Calculated properties

hexagonal WC in #187 | optB88-vdW//rev-vdW-DF2 (remark: not checked against measurements) | harmonic free energy of formation at 200 °C: -0.196 eV/atom | harmonic free energy of formation at 300 °C: -0.194 eV/atom | harmonic free energy of formation at 400 °C: -0.192 eV/atom